{"compound": "3C-SiC", "space_group": "F-43m", "system": "chromium substitutional on silicon (Cr_Si), net charge +1, 1 unpaired e⁻, 1E20 defects/cc, free-carrier scattering omitted", "method": "r²SCAN + T-matrix and Boltzmann transport", "remark": "this method missed its lab check on dopants that give free carriers; the defect's scattering is probably a little low; leaves out scattering by the defect's spin or reorientation; may not be converged in the phonon mesh", "lattice thermal conductivity κL at 300 K including only the force-constant perturbation of the defect [W m⁻¹ K⁻¹]": 360}